Calculated properties

Crystal	Space group	Case	Method	Energy relative to the unstrained structure [meV/atom]	Shear component of the stress tensor [GPa]
MgCdAgInS4	Cm	+5.4% [001]/[010] shear strain	PET-MAD-S 1.6 (machine-learned potential)	3.113	0.793